First-principles data

Crystal; Case; Theory; Remark; Result
AlN; (B_Al–Zr_Al) defect complex, charge 0, spin 1/2, about C1 symmetry, nucleus: Al with 4 N at 1.85 to 1.90 Å, 3.25 Å from the atom with the most spin; hybrid DFT (HSE06); -; "²⁷Al nuclear quadrupole coupling constant (NQCC) 2.07 MHz; ηQ 0.68; local spin population from Voronoi analysis 0.009 electrons; atomic s spin population ρs (PAW sphere) 0.003 electrons; Np↑ − Np↓ in the atom's PAW sphere 0.004 electrons"
corundum (Al₂O₃); point defect Re_Al, charge +1, spin 3/2, about C3 symmetry, nucleus: Al with 6 O at 1.85 to 1.98 Å, 3.53 Å from the atom with the most spin, mean of 3 alike; r²SCAN on HSE06 geometries; the sign means little, as η is near 1; ²⁷Al nuclear quadrupole coupling constant (NQCC) -1.37 MHz